Simulation summary

Crystal; Symmetry; System; Method; Remark; D(E) averaged from about 0.4 eV below to about 0.4 eV above EF [states/eV per atom]
Ga3AlPb4Si4H4; No. 156; -; r2SCAN meta-GGA; -; 0.134
Bi2La; No. 64; +2% (010) biaxial strain; optB88-vdW; doubtful; 0.446
AlTa3C2 MAX phase; -; +3.6% (0001) biaxial strain; DFT (PBE); -; 0.313
Al8Ni4Co3Rh; No. 123; -; DFT (PBEsol); -; 0.507
MoW3Se3Te5; No. 6; uniaxial strain ε = +1.6% along [010]; r2SCAN+D3(BJ); -; 0.223
Ba2LaCu2TlO7; Pmm2; +1% uniaxial strain along [001]; r2SCAN meta-GGA; doubtful; 0.135
Pb2HfNbO6; Fm-3m; -; r2SCAN meta-GGA; -; 0.390
NiIr11; No. 187; -; LDA (VWN); -; 1.297